Compound  Symmetry  Theory  Energy of formation [eV/atom]
Cd1 Li1 P1 S4  I-4  PET-OMat-S (machine-learned potential)  -0.64
Ga4 N3 Sb1  Pm  GGA-PBEsol  -0.11